DFT results

CoF3 (R-3c, rhombohedral) was studied in LDA+U, where its net magnetization equals 1.00 μB per atom.